At the r2SCAN meta-GGA level, Sr2ZnF6(010) surface (Cmce) (terminated by F over Zn and, on the other side, terminated by F over Sr) shows a depth of empty surface states below the conduction band minimum of 1.19 eV and a mean surface stress (fxx + fyy)/2 (tension positive) of 1.6 N/m.